Within r2SCAN, LiIrBiAsO6 (R3) (remark: doubtful: the cell and its end members may not have kept one structure) is found to have a mixing energy relative to LiIrBi2O6 and LiIrAs2O6 in the R3 structure of -67.69 meV/atom.